Task: estimate the r²SCAN+rVV10 result for Ba2N2Te (space group #12).
Answer: electrons per atom (filled shells, Ba 5p) 6.0, band centre from the valence band top (filled shells, Ba 5p) -13.45 eV, electrons per atom (filled shells, N 2p) 3.6, band centre from the valence band top (filled shells, N 2p) -5.30 eV, electrons per atom (filled shells, Te 5s) 1.8 and band centre from the valence band top (filled shells, Te 5s) -10.15 eV

Task: estimate the r²SCAN+rVV10 result for Tc(CO)3(OH)·H2O (space group #82).
Answer: electrons per atom (filled shells, Tc 4d) 5.8, band centre from the valence band top (filled shells, Tc 4d) -1.94 eV, electrons per atom (filled shells, H 1s) 0.3, band centre from the valence band top (filled shells, H 1s) -7.35 eV, electrons per atom (filled shells, C 2p) 2.1 and band centre from the valence band top (filled shells, C 2p) -5.35 eV

Task: estimate the r²SCAN+U result for Cu5F8 (space group C2/m).
Answer: electrons per atom (filled shells, Cu 3d) 9.4, band centre from the valence band top (filled shells, Cu 3d) -2.92 eV, electrons per atom (filled shells, F 2p) 5.7 and band centre from the valence band top (filled shells, F 2p) -5.13 eV

Task: estimate the DFT (r2SCAN) result for Ni9CuSn2 (space group P4/mmm).
Answer: electrons per atom (filled shells, Ni 3d) 8.9, band centre from the Fermi level (filled shells, Ni 3d) -1.85 eV, electrons per atom (filled shells, Cu 3d) 9.7, band centre from the Fermi level (filled shells, Cu 3d) -2.89 eV, electrons per atom (filled shells, Sn 5s) 1.4 and band centre from the Fermi level (filled shells, Sn 5s) -8.64 eV

Task: estimate the DFT (r2SCAN) result for Pd8SbSe2 (space group #12).
Answer: electrons per atom (filled shells, Pd 4d) 9.3, band centre from the Fermi level (filled shells, Pd 4d) -2.82 eV, electrons per atom (filled shells, Sb 5s) 1.6, band centre from the Fermi level (filled shells, Sb 5s) -10.28 eV, electrons per atom (filled shells, Sb 5p) 3.0 and band centre from the Fermi level (filled shells, Sb 5p) -5.02 eV

Task: estimate the DFT (r2SCAN) result for LaSc (space group #123).
Answer: electrons per atom (filled shells, La 5d) 2.7, band centre from the Fermi level (filled shells, La 5d) -1.02 eV, electrons per atom (filled shells, La 4f) 0.1, band centre from the Fermi level (filled shells, La 4f) -0.51 eV, electrons per atom (filled shells, Sc 3d) 1.6 and band centre from the Fermi level (filled shells, Sc 3d) -0.76 eV

Task: estimate the r²SCAN+rVV10 result for ordered W0.5Mo0.5S2 (space group #38).
Answer: electrons per atom (filled shells, W 5d) 4.9, electrons per atom (filled shells, Mo 4d) 5.2, band centre from the valence band top (filled shells, Mo 4d) -3.67 eV, electrons per atom (filled shells, S 3p) 4.3 and band centre from the valence band top (filled shells, S 3p) -4.04 eV

Task: estimate the DFT (r2SCAN) result for Ag6S2Te (space group #15).
Answer: electrons per atom (filled shells, Ag 4d) 9.8, band centre from the valence band top (filled shells, Ag 4d) -4.20 eV, electrons per atom (filled shells, Te 5s) 1.9, band centre from the valence band top (filled shells, Te 5s) -11.54 eV, electrons per atom (filled shells, Te 5p) 4.7 and band centre from the valence band top (filled shells, Te 5p) -3.00 eV

Q: What does DFT (r2SCAN) give for PtRuY4 (space group #15)?
A: The electrons per atom (filled shells, Y 4d) is 2.0, the band centre from the Fermi level (filled shells, Y 4d) is -1.97 eV, the electrons per atom (filled shells, Ru 4d) is 7.5, the band centre from the Fermi level (filled shells, Ru 4d) is -2.17 eV, the electrons per atom (filled shells, Pt 5d) is 9.0 and the band centre from the Fermi level (filled shells, Pt 5d) is -3.74 eV.

Task: estimate the DFT (r2SCAN) result for ordered SrIr2Sb0.5As1.5 (space group #115).
Answer: electrons per atom (filled shells, Ir 5d) 8.1, band centre from the Fermi level (filled shells, Ir 5d) -3.10 eV, electrons per atom (filled shells, Sb 5s) 1.6, band centre from the Fermi level (filled shells, Sb 5s) -10.44 eV, electrons per atom (filled shells, Sb 5p) 3.3 and band centre from the Fermi level (filled shells, Sb 5p) -4.48 eV

Q: What does DFT (r2SCAN) give for RbAg(HF2)2 (space group I222)?
A: The electrons per atom (filled shells, F 2p) is 5.7 and the band centre from the valence band top (filled shells, F 2p) is -3.53 eV.

Q: What does r²SCAN+rVV10 give for Ba8I4P3Rh (space group #166)?
A: The electrons per atom (filled shells, I 5p) is 5.7 and the band centre from the valence band top (filled shells, I 5p) is -3.41 eV.

Q: What does DFT (r2SCAN) give for Cu4Li3O8Sn (space group #12)?
A: The electrons per atom (filled shells, Cu 3d) is 9.2, the band centre from the Fermi level (filled shells, Cu 3d) is -2.75 eV, the electrons per atom (filled shells, Sn 5s) is 0.6, the band centre from the Fermi level (filled shells, Sn 5s) is -7.48 eV, the electrons per atom (filled shells, Sn 5p) is 0.9 and the band centre from the Fermi level (filled shells, Sn 5p) is -5.38 eV.

Task: estimate the r²SCAN+rVV10 result for EuI4Sn (space group #10).
Answer: electrons per atom (filled shells, Eu 5d) 1.3, electrons per atom (filled shells, Eu 4f) 7.0, band centre from the valence band top (filled shells, Eu 4f) -0.09 eV, electrons per atom (filled shells, Sn 5s) 2.0, band centre from the valence band top (filled shells, Sn 5s) -7.03 eV and electrons per atom (filled shells, Sn 5p) 1.6

Task: estimate the DFT (r2SCAN) result for Pt3Cu4 (space group R3).
Answer: electrons per atom (filled shells, Pt 5d) 9.1, band centre from the Fermi level (filled shells, Pt 5d) -3.26 eV, electrons per atom (filled shells, Cu 3d) 9.8 and band centre from the Fermi level (filled shells, Cu 3d) -2.53 eV

Task: estimate the DFT (r2SCAN) result for AlLa2Mg3Pt2 (space group #8).
Answer: electrons per atom (filled shells, La 5d) 2.5, band centre from the Fermi level (filled shells, La 5d) -2.23 eV, electrons per atom (filled shells, La 4f) 0.2, band centre from the Fermi level (filled shells, La 4f) -1.85 eV, electrons per atom (filled shells, Pt 5d) 9.1 and band centre from the Fermi level (filled shells, Pt 5d) -3.66 eV

Task: estimate the DFT (r2SCAN) result for CrIr12Ru3 (space group #123).
Answer: electrons per atom (filled shells, Cr 3d) 5.0, band centre from the Fermi level (filled shells, Cr 3d) -2.46 eV, electrons per atom (filled shells, Ru 4d) 7.2, band centre from the Fermi level (filled shells, Ru 4d) -3.33 eV, electrons per atom (filled shells, Ir 5d) 7.8 and band centre from the Fermi level (filled shells, Ir 5d) -3.92 eV

Q: What does r²SCAN+U give for Ba3CrTa2O9 (space group C2/m)?
A: The electrons per atom (filled shells, Ba 5p) is 5.9, the band centre from the valence band top (filled shells, Ba 5p) is -13.18 eV, the electrons per atom (filled shells, Cr 3d) is 4.4, the band centre from the valence band top (filled shells, Cr 3d) is -2.06 eV, the electrons per atom (filled shells, Ta 5d) is 2.4 and the band centre from the valence band top (filled shells, Ta 5d) is -6.05 eV.

Task: estimate the DFT (r2SCAN) result for O12ReY6 (space group #148).
Answer: electrons per atom (filled shells, Y 4d) 1.2, band centre from the valence band top (filled shells, Y 4d) -4.06 eV, electrons per atom (filled shells, Re 5d) 4.0, band centre from the valence band top (filled shells, Re 5d) -5.94 eV, electrons per atom (filled shells, O 2p) 4.9 and band centre from the valence band top (filled shells, O 2p) -3.67 eV

Q: What does DFT (r2SCAN) give for NiPdRuTa (space group #47)?
A: The electrons per atom (filled shells, Pd 4d) is 9.1 and the band centre from the Fermi level (filled shells, Pd 4d) is -4.05 eV.

Q: What does r²SCAN+rVV10 give for C6H7NO3 (space group #11)?
A: The electrons per atom (filled shells, N 2p) is 3.3 and the band centre from the valence band top (filled shells, N 2p) is -2.77 eV.

Task: estimate the DFT (r2SCAN) result for BaCu3Si (space group #129).
Answer: electrons per atom (filled shells, Ba 5p) 6.0, band centre from the Fermi level (filled shells, Ba 5p) -13.60 eV, electrons per atom (filled shells, Cu 3d) 9.8, band centre from the Fermi level (filled shells, Cu 3d) -3.28 eV, electrons per atom (filled shells, Si 3p) 3.7 and band centre from the Fermi level (filled shells, Si 3p) -3.27 eV

Q: What does DFT (r2SCAN) give for CaRhIn5 (space group P4/mmm)?
A: The electrons per atom (filled shells, Rh 4d) is 8.5, the band centre from the Fermi level (filled shells, Rh 4d) is -2.40 eV, the electrons per atom (filled shells, In 5s) is 1.2, the band centre from the Fermi level (filled shells, In 5s) is -5.55 eV, the electrons per atom (filled shells, In 5p) is 2.1 and the band centre from the Fermi level (filled shells, In 5p) is -3.04 eV.

Task: estimate the r²SCAN+rVV10 result for C16H20AuN4NaO4S6 (space group #2).
Answer: electrons per atom (filled shells, N 2p) 3.6, band centre from the valence band top (filled shells, N 2p) -4.51 eV, electrons per atom (filled shells, H 1s) 0.6, band centre from the valence band top (filled shells, H 1s) -5.76 eV, electrons per atom (filled shells, S 3p) 3.9 and band centre from the valence band top (filled shells, S 3p) -3.53 eV

Q: What does r²SCAN+rVV10 give for BaKS4V (space group #11)?
A: The electrons per atom (filled shells, S 3p) is 4.8 and the band centre from the valence band top (filled shells, S 3p) is -1.77 eV.

Task: estimate the r²SCAN+rVV10 result for C8H12ClCu (space group #2).
Answer: electrons per atom (filled shells, Cu 3d) 9.6, band centre from the valence band top (filled shells, Cu 3d) -1.29 eV, electrons per atom (filled shells, C 2p) 3.2, electrons per atom (filled shells, H 1s) 0.7, band centre from the valence band top (filled shells, H 1s) -4.90 eV and electrons per atom (filled shells, Cl 3p) 5.6

Q: What does DFT (r2SCAN) give for monoclinic Na4P4O12·4H2O (space group P21/c)?
A: The electrons per atom (filled shells, H 1s) is 0.4, the band centre from the valence band top (filled shells, H 1s) is -5.95 eV, the electrons per atom (filled shells, P 3p) is 1.2, the band centre from the valence band top (filled shells, P 3p) is -5.11 eV, the electrons per atom (filled shells, O 2p) is 5.0 and the band centre from the valence band top (filled shells, O 2p) is -2.43 eV.

Q: What does r²SCAN+rVV10 give for C7H7ClCuNO (space group #14)?
A: The electrons per atom (filled shells, N 2p) is 3.2, the band centre from the valence band top (filled shells, N 2p) is -5.93 eV, the electrons per atom (filled shells, H 1s) is 0.6, the band centre from the valence band top (filled shells, H 1s) is -6.90 eV, the electrons per atom (filled shells, Cu 3d) is 9.8 and the band centre from the valence band top (filled shells, Cu 3d) is -0.94 eV.

Q: What does r²SCAN+U give for CoO4Sr2 (space group #12)?
A: The electrons per atom (filled shells, Co 3d) is 6.8, the band centre from the Fermi level (filled shells, Co 3d) is -5.43 eV, the electrons per atom (filled shells, O 2p) is 5.1 and the band centre from the Fermi level (filled shells, O 2p) is -2.58 eV.

Task: estimate the DFT (r2SCAN) result for Cu2Ga4NiY (space group #166).
Answer: electrons per atom (filled shells, Ga 4s) 1.1, band centre from the Fermi level (filled shells, Ga 4s) -6.99 eV, electrons per atom (filled shells, Ga 4p) 2.4 and band centre from the Fermi level (filled shells, Ga 4p) -3.76 eV

Q: What does DFT (r2SCAN) give for Fe3Zn (space group #65)?
A: The electrons per atom (filled shells, Fe 3d) is 6.8, the band centre from the Fermi level (filled shells, Fe 3d) is -2.50 eV, the electrons per atom (filled shells, Zn 3d) is 10 and the band centre from the Fermi level (filled shells, Zn 3d) is -7.71 eV.

Q: What does DFT (r2SCAN) give for Ag2Au2In (space group C2/m)?
A: The electrons per atom (filled shells, In 5p) is 2.5 and the band centre from the Fermi level (filled shells, In 5p) is -3.80 eV.